Simulation summary

When molybdenum at a coherent Σ3 (111)[1-10] twin boundary in face-centered cubic iridium (substitutional at Ir site, 5.21 solute atoms/nm²) is calculated with r2SCAN + Landauer transport (remark: this method missed its lab check on pure metals' clean boundaries; may not be converged), the increase in resistance-area product over the clean boundary is 0.293 fΩ m², the RA product is 0.391 fΩ m², the mean probability of electron backscattering at the interface is 42.6 % and the areal Landauer conductance is 1.089 ×10¹⁵ S/m².
We ran LAK + Landauer transport on Ag solute at the Σ5 (310)[001] STGB in bcc Mo (substitutional at Mo site, 1.27 solute atoms/nm²) (remark: the same calculation in r2SCAN missed its lab check on pure metals' clean boundaries; may not be converged) and found that its increase in resistance-area product over the clean boundary is 0.2 fΩ m², its RA product is 0.904 fΩ m², its mean probability of electron backscattering at the interface is 51.6 % and its areal Landauer conductance is 0.5716 ×10¹⁵ S/m².
When the bcc W Σ9 (114)[1-10] symmetrical tilt grain boundary containing Ti (substitutional at W site, 1.17 solute atoms/nm²) is calculated with r2SCAN + Landauer transport (remark: this method missed its lab check on pure metals' clean boundaries; may not be converged), the increase in resistance-area product over the clean boundary is 0 fΩ m², the RA product is 1.32 fΩ m², the mean probability of electron backscattering at the interface is 53.5 % and the areal Landauer conductance is 0.4039 ×10¹⁵ S/m².